Sr2Pt2Zn [C2/c] by r²SCAN => volume 23.5 Å³/atom
Sr2MgTe3 [Pnma] by r2SCAN+rVV10 => distance between the nearest magnesium and tellurium atoms 2.74 Å, distance between the nearest strontium and tellurium atoms 3.30 Å
BiMnO4 [P2/c] by r2SCAN+U => hole eff. mass (17° from a) 1.7 m₀, hole eff. mass (17° from ab-plane normal) 4.3 m₀, hole effective mass along b 5.8 m₀
Ca3AlBi3 [Cmce] by r2SCAN+rVV10 => volume 31.8 Å³/atom
Cu3SbTe4 [Pmn21] by r2SCAN+rVV10 => volume 27.4 Å³/atom
NpBr4Cl2 [P-1] by r2SCAN+rVV10 shifted to the HSE06 gap => real part of the refractive index at 589 nm with the electric field 29° off the a axis 2.91, principal refractive index at 589 nm (56° from b) 3.01, refractive index at 589 nm for light polarized nearly perpendicular to the ab plane 3.46
Sr3Ni2Cu4P6 [Immm] by r²SCAN => formation energy -0.71 eV/atom
YPtZn2Al [Imm2] by r²SCAN => interband contribution to ε_2 at 0.5 eV 69, interband contribution to ε_2 at 0.75 eV 46, interband contribution to ε_2 at 1 eV 36, interband contribution to ε_2 at 1.25 eV 29, interband contribution to ε_2 at 1.5 eV 22, interband contribution to ε_2 at 2 eV 9.9
Ni3(P2O7)2 [P1] by r2SCAN+U shifted to the HSE06 gap => computed E_onset − E_g 0.10 eV, E_onset (direct absorption, α = 10/μm) 0.85 eV, direct contribution to the absorption coefficient at 589 nm 14 per μm, ideal PCE at 0.5 μm absorber thickness (direct transitions only) 22.3 %
Nb2Cr4Si3C3 [C2/c] by r²SCAN => mean Bader atomic volume of niobium 12.6 Å^3, mean Bader atomic volume of chromium 8.9 Å^3, mean Bader atomic volume of silicon 15.1 Å^3, mean Bader atomic volume of carbon 9.7 Å^3
Li2HfZrIr2Ge2 [P-4m2], 193Ir Mössbauer spectrum by r²SCAN => δ(Ir) relative to metallic Ir 0.55 mm/s
PbPdH2F8 [C2/m] by r2SCAN+rVV10 => distance to the convex hull 76 meV/atom, crystal binding energy relative to isolated atoms 3.41 eV/atom, ρ_calc 5.17 g/cm³, spin-orbit-corrected formation energy per atom -1.772 eV/atom
C18H10Cl8CuF4N2S2 [P-1] by r2SCAN+rVV10 => slope of E_g versus pressure -13.4 meV/GPa, computed V(dE_g/dV) 0.17 eV, computed direct band gap deformation potential ∂E_g,dir/∂ln V 0.00 eV, bulk modulus under hydrostatic loading 12.3 GPa
ScAg3Zn4 [P4/mmm] by r²SCAN => unscreened free-carrier plasma energy ħω_p 5.15 eV, smallest principal value of unscreened ħω_p 4.90 eV, lowest plasmon frequency 11.87 eV, LSPR quality factor −ε′/ε″ (λ = 633 nm) 0.28, solar absorptance of an opaque sample 36 %, visible transmittance T_vis at a film thickness of 10 nm 30 %
Ba2Ni9B6 [R-3c] by r²SCAN => mean Bader atomic volume of barium 22.9 Å^3, mean Bader atomic volume of nickel 12.1 Å^3, mean Bader atomic volume of boron 8.6 Å^3
CeSnAsN [R-3m] by r2SCAN + spin-orbit coupling => valence-band spin splitting Δ_v 0.00 meV, valence-band spin-splitting constant 0.00 eV Å, spin-splitting energy ΔE (CB) 0.00 meV, CB spin-splitting coefficient α 0.00 eV Å
Ca4AlN [Cmcm] by r2SCAN+rVV10 => net magnetization 0.02 μ_B/atom
Ca2TiVO6 [P21/m] by r2SCAN+U => computed E_gap 0.67 eV
Li4ZrNbTe2O12 [P1] by r²SCAN => avg. Bader charge (Li) 0.90 e, avg. Bader charge (Zr) 2.70 e, avg. Bader charge (Nb) 2.82 e, avg. Bader charge (Te) 3.24 e, avg. Bader charge (O) -1.30 e
RbBeScO3 [P21/m] by r²SCAN => volume 14.0 Å³/atom
Pd5Ag4Zn [P4/mmm] by r²SCAN => 400–700 nm absorption cross section per volume of a sphere in water in the small-particle limit 22 μm²/μm³, 700–1350 nm absorption cross section per volume of a sphere in water in the small-particle limit 6.4 μm²/μm³
Ba4AsPI2 [P2/m] by r²SCAN => electronic band gap at the r2SCAN level without SOC 1.43 eV
Na3Ni2GaO6 [C2/m] by HSE06 => computed E_gap 2.33 eV
Li4CrU3S8 [C2/m] by r²SCAN => volume 20.3 Å³/atom
Zr9In2Sn [P4/mmm] by r²SCAN => DOS at the Fermi level 0.64 per eV per atom
Y3Cu2Zn7 [R-3m] by r²SCAN => n(Y 4d) per atom summed over filled states 2.6, barycentre of the filled part of the Y 4d band referenced to the Fermi energy -1.95 eV, n(Cu 3d) per atom summed over filled states 9.8, barycentre of the filled part of the Cu 3d band referenced to the Fermi energy -3.13 eV, n(Zn 3d) per atom summed over filled states 10, barycentre of the filled part of the Zn 3d band referenced to the Fermi energy -7.39 eV
Rb2KVI6 [R-3] by HSE06 => computed minimum direct energy gap 1.99 eV, computed band gap including spin-orbit coupling 1.76 eV
K3Ca2PdO6 [C2/m] by r²SCAN => n(K 3p) per atom summed over filled states 5.9, barycentre of the filled part of the K 3p band referenced to the Fermi energy -12.63 eV, n(Pd 4d) per atom summed over filled states 7.8, barycentre of the filled part of the Pd 4d band referenced to the Fermi energy -3.88 eV, n(O 2p) per atom summed over filled states 5.1, barycentre of the filled part of the O 2p band referenced to the Fermi energy -1.55 eV
α-NaFeO2-type SrHfN2 [R-3m] by r²SCAN => DOS effective mass m_d* of the conduction band 0.77 m₀, conduction-band effective DOS at 300 K 1.7e+19 cm^-3, energy separation to the next conduction band 4.58 eV, effective mass (holes) 0.53 m₀, DOS effective mass m*_DOS (holes) 0.94 m₀, effective density of states in the valence band at 300 K 2.3e+19 cm^-3
TiNbMn4 [R3m] by r²SCAN => orbital-resolved DOS at E_F for Ti 3d (eV⁻¹ per Ti atom) 0.92, orbital-resolved DOS at E_F for Nb 4d (eV⁻¹ per Nb atom) 0.98, orbital-resolved DOS at E_F for Mn 3d (eV⁻¹ per Mn atom) 0.64
Ca5Pt2Au2 [Cmce] by r²SCAN => computed band gap including spin-orbit coupling 0.00 eV
Ni5InTe [P4/mmm] by r²SCAN => n(Te 5s) per atom summed over filled states 1.7, barycentre of the filled part of the Te 5s band referenced to the Fermi energy -13.36 eV, n(Te 5p) per atom summed over filled states 4.3, barycentre of the filled part of the Te 5p band referenced to the Fermi energy -5.45 eV